Relaxed structures from a DFT study of interstitial O near the interface of SiO2 on Si(001) (model 2)

They can include metastable forms and reference structures, such as a clean host or a free molecule. Learned potentials proposed many of the starting structures, and made any amorphous part.

A periodic cell (H6O84Si167), relaxed in r2SCAN:
257
Lattice="12.1738 0 0 0 12.1738 0 0.0833 -0.0539 29.9199" pbc="T T T"
H 12.15 8.19 0.061
Si 9.09 6.961 0.196
Si 7.035 10.746 0.543
Si 4.135 5.251 0.669
O 7.866 7.921 0.679
Si 0.934 0.403 0.832
O 8.648 5.564 0.888
H 3.526 1.237 1.112
Si 10.071 3 1.082
O 3.909 6.807 1.057
Si 11.185 7.756 1.088
O 2.05 11.418 1.139
Si 4.912 1.763 1.201
Si 0.037 4.083 1.202
Si 10.914 11.634 1.271
Si 7.327 8.841 1.945
O 2.998 9.099 1.882
Si 6.148 0.059 2.205
Si 8.749 4.594 2.209
Si 1.141 2.332 2.301
Si 4.748 3.754 2.367
Si 12.071 6.058 2.449
Si 3.56 7.651 2.41
Si 9.925 1.148 2.482
Si 11.005 9.646 2.473
Si 2.523 10.562 2.451
Si 6.752 4.275 3.521
Si 5.6 8.004 3.512
Si 7.932 0.661 3.631
Si 9.041 9.186 3.624
Si 4.361 11.496 3.612
Si 2.969 3.002 3.679
Si 1.81 6.671 3.693
Si 10.285 5.457 3.806
Si 0.648 10.22 3.829
Si 11.652 1.811 3.875
Si 6.141 6.123 4.892
Si 3.686 1.162 4.975
Si 7.319 2.481 4.984
Si 2.402 4.836 5.047
Si 9.65 7.344 5.04
Si 4.948 9.716 5.017
Si 8.5 10.995 5.016
Si 0.058 12.105 5.128
Si 10.979 3.657 5.153
Si 1.235 8.423 5.163
Si 5.498 1.83 6.346
Si 4.302 5.477 6.306
Si 1.904 0.561 6.418
Si 9.12 3.033 6.423
Si 7.867 6.699 6.401
Si 11.512 7.883 6.428
Si 3.113 9.09 6.402
Si 6.714 10.36 6.405
Si 10.344 11.538 6.402
Si 0.626 4.269 6.481
Si 6.106 0.013 7.737
Si 4.891 3.657 7.715
Si 3.691 7.269 7.744
Si 9.748 1.192 7.76
Si 1.259 2.398 7.769
Si 8.509 4.87 7.764
Si 12.152 6.086 7.816
Si 7.29 8.528 7.765
Si 10.947 9.725 7.777
Si 2.492 10.917 7.774
Si 7.931 0.583 9.111
Si 11.594 1.776 9.117
Si 3.076 3.036 9.114
Si 6.697 4.247 9.125
Si 1.843 6.711 9.12
Si 5.476 7.914 9.131
Si 9.119 9.116 9.123
Si 0.63 10.329 9.113
Si 4.302 11.57 9.119
Si 10.328 5.458 9.154
Si 3.677 1.201 10.492
Si 7.298 2.388 10.467
Si 10.954 3.596 10.465
Si 2.451 4.872 10.457
Si 6.109 6.097 10.477
Si 9.736 7.314 10.49
Si 1.234 8.532 10.506
Si 4.881 9.755 10.49
Si 8.536 10.943 10.49
Si 0.03 12.131 10.51
Si 9.127 2.958 11.815
Si 0.611 4.247 11.79
Si 4.283 5.48 11.817
Si 6.707 10.365 11.843
Si 1.868 0.563 11.875
Si 5.494 1.789 11.867
Si 7.92 6.727 11.853
Si 11.554 7.935 11.854
Si 3.053 9.184 11.865
Si 10.372 11.5 11.871
Si 1.258 2.437 13.14
Si 8.51 4.822 13.094
Si 12.132 6.067 13.131
Si 3.696 7.333 13.142
Si 9.72 1.132 13.212
Si 4.912 3.655 13.176
Si 7.36 8.597 13.222
Si 10.988 9.718 13.324
Si 2.439 10.941 13.349
Si 6.044 12.124 13.264
Si 1.81 6.735 14.38
Si 11.607 1.791 14.452
Si 3.091 3.034 14.501
Si 6.75 4.264 14.53
Si 10.28 5.424 14.467
Si 5.526 7.955 14.513
Si 7.878 0.515 14.601
Si 9.144 9.161 14.708
Si 4.277 11.497 14.75
Si 0.607 10.342 14.767
Si 2.551 4.977 15.691
Si 10.978 3.597 15.779
Si 6.361 6.198 15.818
Si 7.407 2.442 15.855
Si 9.41 7.108 15.875
Si 12.156 0.139 16.018
Si 3.677 1.278 15.961
Si 1.166 8.344 15.975
Si 4.867 9.565 16.117
Si 8.494 10.98 16.161
O 7.876 6.649 16.44
Si 0.618 4.479 16.949
Si 4.229 6.026 17.033
Si 11.495 7.283 17.134
Si 5.573 1.982 17.201
Si 9.358 2.602 17.19
Si 10.107 0.273 17.252
Si 1.804 0.902 17.341
Si 3.218 8.218 17.291
Si 6.754 9.95 17.549
O 12.133 5.848 17.605
O 5.314 3.321 18.09
H 2.17 11.946 18.233
O 6.04 0.841 18.253
Si 1.462 2.988 18.505
O 11.343 8.08 18.537
O 9.142 3.373 18.651
Si 4.267 4.393 18.703
O 3.011 8.53 18.897
O 2.887 3.599 19.042
Si 6.031 11.602 19.025
O 9.899 10.158 19.183
O 8.84 7.836 19.429
Si 7.286 8.381 19.354
Si 10.488 11.65 19.408
O 6.26 7.11 19.497
Si 10.246 8.638 19.558
O 4.537 11.382 19.63
O 0.466 2.895 19.783
O 12.06 11.667 19.863
O 4.874 4.928 20.105
Si 8.906 3.21 20.25
O 7.068 11.693 20.274
O 7.895 1.979 20.505
Si 2.948 8.33 20.504
H 7.063 9.194 20.572
O 9.652 0.069 20.668
Si 5.383 6.357 20.656
O 2.326 0.028 20.802
O 1.449 7.917 20.946
Si 8.123 0.47 21.035
O 10.314 2.888 20.973
O 8.245 4.501 20.98
O 4.078 7.266 20.998
O 10.976 8.659 20.991
Si 3.654 11.275 20.973
Si 11.899 2.738 21.2
O 3.252 9.738 21.22
Si 0.75 12.092 21.178
Si 12.204 7.902 21.727
O 0.161 1.295 21.782
O 11.733 6.361 21.792
O 6.315 5.997 21.941
O 4.537 11.73 22.243
O 0.158 3.839 22.282
Si 7.34 4.785 22.31
O 0.661 10.96 22.302
H 7.936 0.356 22.484
O 6.579 3.41 22.742
Si 12.027 5.273 22.938
O 0.122 8.614 23.192
O 8.243 5.206 23.594
Si 12.225 10.192 23.568
O 1.164 5.779 23.716
Si 4.608 0.014 23.779
O 4.954 1.585 23.784
O 10.717 10.737 23.8
O 10.816 5.279 23.988
Si 6.121 2.649 24.099
O 3.156 11.966 24.48
Si 9.435 4.785 24.618
O 5.72 11.398 24.622
O 7.338 1.846 24.816
O 9.556 3.172 24.762
O 8.208 10.62 24.772
O 6.296 8.875 24.936
O 0.976 10.492 24.873
O 5.561 6.352 24.953
Si 9.725 11.085 25.033
O 5.501 3.748 25.09
O 3.214 5.158 25.068
O 9.661 0.527 25.236
Si 1.633 5.394 25.2
Si 6.726 10.376 25.347
Si 8.831 1.906 25.454
Si 4.734 5.082 25.532
Si 2.382 10.984 25.511
O 0.893 3.993 25.61
H 3.1 1.778 25.896
Si 6.032 7.595 25.871
O 3.313 9.727 25.904
O 9.233 5.486 26.065
O 1.278 6.628 26.189
O 10.305 10.169 26.233
O 2.875 2.469 26.523
Si 1.327 2.896 26.733
O 7.383 7.255 26.688
O 0.385 1.552 26.839
O 4.855 7.913 26.935
O 2.132 11.801 26.881
O 8.738 2.202 27.037
O 6.666 10.518 26.977
O 4.773 5.17 27.141
Si 8.302 6.057 27.263
Si 3.732 8.997 27.302
O 12.012 8.484 27.496
Si 1.091 7.421 27.59
Si 11.123 9.853 27.579
Si 0.87 0.233 27.691
O 7.352 4.849 27.774
O 2.421 8.296 27.934
O 12.014 11.179 27.861
O 5.579 2.914 28.064
O 1.226 3.68 28.122
Si 5.821 4.504 28.16
O 5.512 0.284 28.255
O 4.417 10.052 28.335
Si 5.838 10.861 28.361
O 9.333 0.126 28.484
Si 8.886 1.684 28.547
O 9.174 6.648 28.5
O 0.923 6.258 28.722
O 10.006 9.762 28.773
Si 5.891 1.664 29.031
O 1.246 0.746 29.179
O 7.488 1.718 29.35
Si 1.34 4.771 29.286
O 9.886 2.633 29.392
O 5.522 5.109 29.623
Si 9.404 11.079 29.589
O 2.896 4.74 29.771

A periodic cell (H12O169Si334), relaxed in HSE06:
515
Lattice="12.1738 12.1738 0 -12.1738 12.1738 0 0.0833 -0.0539 29.9199" pbc="T T T"
H -0.055 8.153 0.087
H -0.128 20.301 0.072
Si -3.103 6.947 0.24
Si -3.145 19.151 0.358
Si -5.131 10.738 0.555
Si 7.049 10.758 0.564
Si 4.108 5.244 0.699
O -4.323 7.921 0.698
Si 4.106 17.425 0.683
O 7.791 7.919 0.806
Si -11.232 12.581 0.849
Si 0.942 12.579 0.844
O -3.558 5.568 0.949
O -3.584 17.743 1.01
Si -2.111 3.011 1.125
O 3.877 6.789 1.107
Si -1.013 7.748 1.127
Si -2.118 15.181 1.117
O 3.866 18.969 1.088
O -10.126 11.425 1.182
O 2.051 11.428 1.183
H -8.658 13.392 1.193
H 3.533 13.399 1.159
Si 4.917 13.933 1.247
Si 0.015 16.281 1.234
Si -1.034 19.932 1.171
Si 0.021 4.1 1.254
Si -1.249 11.634 1.299
Si 10.922 11.644 1.294
Si -7.27 13.917 1.261
O 2.983 9.095 1.915
O 2.978 21.269 1.918
Si -4.858 8.839 1.964
Si 7.288 8.889 2.033
Si -6.016 12.214 2.232
Si 6.158 12.232 2.233
Si 1.134 2.336 2.321
Si -3.436 4.592 2.257
Si 1.128 14.517 2.308
Si -3.436 16.744 2.294
Si 3.539 7.651 2.448
Si -7.429 15.924 2.395
Si 4.738 15.934 2.384
Si 3.538 19.822 2.439
Si -0.124 6.067 2.5
Si -1.174 9.647 2.499
Si -9.657 10.56 2.485
Si 2.518 10.559 2.483
Si -2.248 13.319 2.504
Si 9.926 13.323 2.508
Si -0.127 18.234 2.506
Si -1.177 21.842 2.516
Si -6.587 8.001 3.523
Si 6.737 16.446 3.549
Si 5.572 8.018 3.558
Si -3.143 9.188 3.64
Si -7.812 11.49 3.631
Si 4.361 11.495 3.631
Si -5.439 16.436 3.572
Si 2.959 3.002 3.698
Si 1.793 6.674 3.731
Si 9.034 9.207 3.669
Si -4.241 12.832 3.654
Si 7.935 12.837 3.659
Si 2.956 15.178 3.688
Si 1.794 18.846 3.728
Si -1.905 5.458 3.847
Si -0.524 1.814 3.895
Si 0.641 10.218 3.854
Si -0.524 13.989 3.889
Si -1.899 17.624 3.865
Si 0.643 22.401 3.863
Si -6.047 6.123 4.905
Si 6.127 6.125 4.917
Si -7.237 9.709 5.032
Si -3.684 10.992 5.032
Si -8.495 13.333 4.986
Si 3.677 13.338 4.981
Si -4.869 14.641 5.014
Si 7.307 14.654 5.003
Si 2.39 4.832 5.067
Si -2.542 7.351 5.06
Si 4.927 9.725 5.052
Si 8.492 11.008 5.053
Si 0.047 12.106 5.14
Si 2.39 17.005 5.063
Si -2.539 19.526 5.069
Si -1.204 3.654 5.175
Si 1.22 8.425 5.191
Si -1.2 15.82 5.186
Si 1.22 20.598 5.188
Si 0.048 24.284 5.151
Si 4.288 5.475 6.32
Si 4.289 17.647 6.313
Si -4.325 6.699 6.413
Si -0.68 7.883 6.443
Si -9.071 9.089 6.414
Si 3.096 9.095 6.425
Si -5.473 10.356 6.415
Si 6.702 10.362 6.425
Si -1.839 11.537 6.411
Si 10.338 11.544 6.425
Si -10.278 12.737 6.429
Si 1.894 12.736 6.422
Si -6.691 13.995 6.364
Si 5.485 14.002 6.355
Si -3.065 15.199 6.442
Si 9.108 15.206 6.437
Si -4.322 18.874 6.421
Si -0.676 20.058 6.448
Si 0.615 4.268 6.498
Si 0.62 16.44 6.502
Si -6.085 12.178 7.746
Si 6.093 12.188 7.745
Si -7.296 15.827 7.722
Si 4.879 15.829 7.718
Si 3.675 19.437 7.746
Si 1.249 2.395 7.778
Si -3.68 4.871 7.769
Si -0.037 6.086 7.823
Si 3.677 7.267 7.752
Si -4.904 8.524 7.771
Si 7.275 8.528 7.777
Si -1.242 9.725 7.784
Si -9.696 10.915 7.778
Si 2.476 10.921 7.782
Si -2.439 13.359 7.769
Si 9.736 13.369 7.772
Si 1.251 14.566 7.777
Si -3.677 17.041 7.772
Si -0.034 18.259 7.825
Si -1.24 21.9 7.791
Si -0.592 1.774 9.121
Si 3.064 3.032 9.118
Si 1.828 6.711 9.12
Si -6.718 7.908 9.13
Si 5.46 7.912 9.134
Si -3.074 9.112 9.119
Si 9.104 9.115 9.129
Si 0.615 10.329 9.112
Si -7.889 11.564 9.123
Si 4.29 11.57 9.118
Si -4.259 12.749 9.111
Si 7.918 12.756 9.113
Si -0.591 13.945 9.116
Si 3.067 15.208 9.116
Si -5.491 16.416 9.127
Si 6.681 16.418 9.125
Si 1.83 18.886 9.122
Si 0.617 22.503 9.116
Si -1.862 5.456 9.154
Si -1.858 17.628 9.156
Si 2.435 4.87 10.45
Si -1.236 3.594 10.457
Si 6.093 6.093 10.471
Si -2.458 7.312 10.482
Si 1.221 8.531 10.499
Si -7.316 9.745 10.482
Si 4.867 9.754 10.483
Si -3.659 10.934 10.481
Si 8.521 10.943 10.487
Si 0.015 12.127 10.502
Si -8.515 13.369 10.489
Si 3.669 13.373 10.483
Si -4.892 14.554 10.459
Si 7.283 14.56 10.46
Si -1.233 15.765 10.457
Si 2.438 17.044 10.45
Si 6.088 18.265 10.472
Si -2.453 19.484 10.486
Si 1.22 20.705 10.503
Si 0.013 24.301 10.507
Si 0.594 4.243 11.774
Si 4.266 5.476 11.804
Si -4.274 6.722 11.84
Si -0.638 7.933 11.836
Si -5.492 10.352 11.824
Si 6.689 10.368 11.833
Si -1.819 11.488 11.85
Si -3.061 15.122 11.799
Si 9.112 15.128 11.803
Si 0.598 16.42 11.775
Si 4.263 17.651 11.813
Si -4.269 18.897 11.841
Si -0.635 20.109 11.844
Si -9.139 9.181 11.862
Si 3.042 9.183 11.85
Si 10.357 11.496 11.865
Si -10.324 12.73 11.867
Si 1.861 12.73 11.852
Si -6.696 13.953 11.856
Si 5.482 13.961 11.858
Si 1.237 2.434 13.12
Si -3.683 4.817 13.072
Si -0.067 6.062 13.104
Si 3.68 7.331 13.121
Si 1.255 14.605 13.106
Si -3.681 16.986 13.069
Si -0.057 18.24 13.113
Si 3.672 19.504 13.134
Si -4.84 8.589 13.201
Si 7.346 8.598 13.198
Si -6.159 12.104 13.24
Si -2.472 13.29 13.183
Si 9.701 13.304 13.195
Si -7.281 15.823 13.153
Si 4.898 15.825 13.162
Si -1.202 9.713 13.301
Si -9.756 10.936 13.341
Si 2.428 10.938 13.325
Si 6.025 12.125 13.252
Si -1.203 21.887 13.313
Si 1.783 6.735 14.34
Si -0.585 1.787 14.427
Si -1.913 5.413 14.44
Si -0.567 13.939 14.393
Si -1.91 17.589 14.433
Si 1.784 18.912 14.371
Si 3.071 3.029 14.47
Si -6.672 7.955 14.497
Si 5.514 7.956 14.48
Si 3.076 15.202 14.478
Si -5.441 16.424 14.498
Si 6.735 16.437 14.509
Si -4.317 12.656 14.556
Si 7.862 12.691 14.581
Si -3.05 9.146 14.67
Si 9.122 9.16 14.687
Si 0.599 10.335 14.731
Si -7.921 11.492 14.738
Si 4.254 11.501 14.731
Si 0.588 22.507 14.757
Si 2.523 4.978 15.64
Si -1.191 15.744 15.7
Si 2.538 17.148 15.66
Si -1.218 3.588 15.751
Si -5.83 6.198 15.791
Si -2.783 7.1 15.837
Si -4.797 14.576 15.794
Si 7.389 14.615 15.832
Si -5.828 18.367 15.773
Si -2.788 19.273 15.839
Si 1.139 8.337 15.933
Si -8.524 13.455 15.938
Si -0.037 0.136 15.988
Si -0.012 12.304 15.971
Si 3.65 13.455 15.95
Si 1.133 20.511 15.976
Si -7.337 9.558 16.102
Si 4.853 9.568 16.077
Si -3.7 10.952 16.116
Si 8.475 10.985 16.135
O -4.315 6.648 16.404
O -4.319 18.817 16.397
Si 0.596 4.48 16.906
Si 0.602 16.631 16.897
Si 4.205 6.037 16.954
Si -2.81 14.7 17.049
Si 4.212 18.203 16.999
Si -0.706 7.279 17.098
Si -0.721 19.431 17.117
Si 3.192 8.226 17.224
Si -2.062 12.395 17.174
Si 10.093 12.443 17.217
Si -6.621 14.152 17.17
Si 5.551 14.17 17.174
Si 9.34 14.766 17.163
Si -10.401 13.084 17.314
Si 1.772 13.091 17.335
Si 3.188 20.381 17.283
Si -5.444 9.95 17.515
Si 6.722 9.99 17.517
O -0.082 17.988 17.53
O -0.066 5.846 17.553
O -6.848 15.52 18.021
O 5.29 15.518 18.042
H -10.023 11.964 18.21
H 2.14 11.954 18.213
O -6.193 13.018 18.242
O 6.026 13.049 18.238
Si 1.444 3.002 18.466
O -0.867 8.057 18.506
Si 1.43 15.191 18.5
O -3.016 15.453 18.5
O -3.049 3.347 18.628
Si 4.251 4.404 18.61
O -0.89 20.14 18.557
Si 4.246 16.58 18.672
O 2.962 8.556 18.82
O 2.895 3.583 18.942
O 2.972 20.653 18.894
Si -6.16 11.598 18.997
Si 6.001 11.638 19.006
O 2.869 15.786 19.003
O 9.995 10.144 19.116
O -2.256 10.155 19.145
Si -4.919 8.393 19.333
Si 7.234 8.436 19.323
O 6.189 7.174 19.391
O -3.367 7.854 19.399
Si -1.67 11.645 19.353
Si 10.512 11.651 19.368
O -5.939 7.123 19.489
Si -1.951 8.63 19.529
O -3.39 20.079 19.46
O -7.632 11.34 19.627
O 4.51 11.443 19.618
Si -1.94 20.798 19.564
O 0.497 2.974 19.779
O -0.109 11.679 19.833
O 0.445 15.198 19.789
O -0.096 23.907 19.823
O 4.802 4.984 20.011
Si -3.321 15.365 20.077
O 4.852 17.111 20.073
O -5.097 11.675 20.221
O 7.057 11.7 20.237
Si 8.916 15.369 20.23
Si 2.888 8.38 20.425
O -4.296 14.131 20.42
Si 5.308 6.419 20.54
H -5.137 9.213 20.544
H 6.955 9.226 20.542
O 7.916 14.139 20.513
Si 2.921 20.479 20.506
O 9.646 12.204 20.621
O -2.517 12.261 20.588
O -4.137 16.672 20.577
Si 5.37 18.527 20.643
O -9.824 12.203 20.782
O 2.303 12.276 20.801
O -1.839 2.879 20.924
O 4.021 7.324 20.92
O 1.4 7.943 20.866
O -1.935 15.162 20.879
O -3.913 4.485 20.964
O -1.241 8.632 20.968
Si -8.515 11.255 20.971
Si 3.617 11.324 20.954
Si -4.046 12.636 20.97
Si 8.129 12.619 21.01
O 4.066 19.431 21.002
O 1.429 20.056 20.968
O -1.205 20.823 20.992
O 3.174 9.79 21.135
Si -11.403 12.129 21.144
Si -0.257 2.775 21.182
O -8.95 9.725 21.199
Si 0.722 12.154 21.155
Si -0.359 14.989 21.166
O 0.208 1.338 21.747
Si 0.014 7.922 21.698
O 0.078 13.528 21.7
O -0.425 6.381 21.829
O -5.921 18.214 21.802
Si 0.015 20.091 21.764
O -5.857 5.973 21.911
O -0.493 18.573 21.927
Si -4.859 17.004 21.988
O -7.628 11.699 22.236
O 4.511 11.716 22.231
O 0.12 3.864 22.294
O 0.642 11.055 22.309
O 0.005 16.033 22.325
Si 7.362 16.956 22.293
O 0.647 23.17 22.256
H -4.216 12.531 22.419
H 7.954 12.477 22.456
O -5.503 15.704 22.694
O 6.616 15.586 22.755
O -3.545 17.505 22.852
Si -0.142 5.293 22.971
Si -0.152 17.463 23.029
O 0.149 8.666 23.135
O 0.143 20.848 23.199
O -3.895 5.226 23.559
Si 0.088 10.228 23.56
Si 0.093 22.428 23.559
O 1.182 5.761 23.745
O -7.033 13.759 23.654
O 1.243 17.892 23.699
O -1.421 10.746 23.832
O 10.766 10.796 23.822
Si -7.49 12.219 23.753
Si 4.63 12.161 23.772
O 5.025 13.719 23.753
O -1.339 5.318 24.037
Si -5.946 14.885 24.022
Si 6.149 14.807 24.096
O -1.208 17.507 24.245
O -3.855 17.515 24.253
O 3.2 11.916 24.48
O -8.923 12.02 24.481
Si -2.737 4.818 24.623
O 5.751 11.337 24.575
O -6.382 11.412 24.592
O -4.683 14.148 24.728
O -2.609 3.21 24.776
O -3.917 10.618 24.808
O 8.256 10.68 24.792
O 7.371 14.036 24.84
O 1.055 22.746 24.825
O 5.593 6.377 24.931
O 1.032 10.47 24.856
O -5.817 8.882 24.963
O 6.45 8.851 24.986
O -2.378 15.331 24.965
O -6.656 15.919 25.023
Si -2.488 16.941 24.996
O 3.299 17.429 25.043
O 5.69 18.513 24.973
O 3.258 5.191 25.07
Si -2.403 11.076 25.07
Si 9.773 11.132 25.05
O 5.505 15.902 25.081
Si 1.675 5.386 25.221
Si 1.711 17.563 25.195
O -2.47 12.687 25.291
O 9.71 12.745 25.258
Si -5.409 10.393 25.355
Si 6.78 10.384 25.353
Si 4.788 5.092 25.485
Si -9.719 11.049 25.492
Si 2.434 10.953 25.515
Si -3.258 14.085 25.497
Si 8.864 14.11 25.472
Si 4.804 17.272 25.51
O 0.99 3.967 25.644
O 1.076 16.126 25.632
Si -6.098 7.607 25.893
Si 6.134 7.561 25.884
O 3.363 9.685 25.9
O -8.812 9.765 25.877
O -2.985 5.508 26.07
O 1.293 6.605 26.22
O 1.283 18.777 26.186
O -1.827 22.383 26.244
O -1.822 10.151 26.257
O -2.676 17.532 26.484
O -9.253 14.629 26.614
O 2.953 14.575 26.686
O -4.704 19.285 26.675
Si 1.386 2.91 26.81
O -4.792 7.276 26.783
O 0.501 13.719 26.845
Si 1.426 15.072 26.816
O 0.462 1.557 26.863
O -7.328 7.903 26.892
O 2.164 11.711 26.912
O -9.999 11.78 26.901
O 4.972 7.916 26.955
O -5.499 10.556 26.982
O 6.69 10.567 26.979
O 4.842 5.144 27.1
O -3.496 14.331 27.072
O 8.779 14.403 27.055
O 4.785 17.326 27.124
H -8.543 14.835 27.226
H 3.68 14.877 27.237
Si -3.881 6.05 27.303
Si -8.428 9.01 27.263
Si 3.806 8.97 27.293
Si -3.82 18.172 27.434
O -0.084 8.517 27.539
O -0.147 20.672 27.498
Si 1.143 7.423 27.609
Si -1.004 9.868 27.609
Si 1.103 19.604 27.57
Si -1.022 22.052 27.592
Si -11.246 12.404 27.703
Si 0.937 12.392 27.699
O 7.338 17.004 27.8
O 2.509 8.244 27.925
O -0.152 11.217 27.883
O -4.803 16.963 27.893
O 2.431 20.485 27.882
O -0.125 23.37 27.883
O -6.709 15.081 28.125
O 5.468 15.098 28.116
O 1.145 3.7 28.182
O 1.131 15.878 28.169
Si -6.359 16.669 28.192
Si 5.806 16.688 28.182
O -7.729 10.025 28.326
O 4.461 10.038 28.332
O -6.684 12.453 28.298
O 5.515 12.467 28.295
Si -6.33 10.86 28.368
Si 5.861 10.872 28.367
O -3.002 6.602 28.549
O 9.312 12.335 28.536
O -2.866 12.313 28.553
Si -3.322 13.863 28.591
Si 8.888 13.895 28.568
O 0.946 18.47 28.733
O -3.069 18.873 28.673
O 0.949 6.286 28.762
O -2.13 9.777 28.795
O -2.146 21.973 28.779
Si -6.32 13.824 29.084
Si 5.877 13.843 29.07
O -10.886 12.909 29.202
O 1.294 12.901 29.196
Si 1.312 4.793 29.335
O 7.469 13.974 29.328
Si 1.31 16.98 29.313
O -2.298 2.656 29.437
O -4.73 13.927 29.372
O -2.334 14.825 29.432
Si -2.755 11.072 29.623
Si 9.417 11.096 29.612
O -6.7 17.301 29.628
O 5.49 17.307 29.629
O 2.874 4.719 29.805
O 2.876 16.903 29.778
